{"formula": "a-InGaZnO (In:Ga:Zn = 1:2:1)", "case": "O atom (bonded to 2 Ga and 1 Zn; 3.94 Å from the defect) at an O vacancy (charge 0; the missing O was bonded to 1 Ga and 3 Zn; nearest metals Zn at 1.5 Å, Zn at 1.6 Å, Zn at 1.6 Å, Ga at 2.7 Å and In at 3.5 Å)", "xc": "LAK on r²SCAN geometries", "remark": "such values missed their lab check; a learned potential made the glass", "quadrupole coupling C_Q of ¹⁷O [MHz]": 5.00}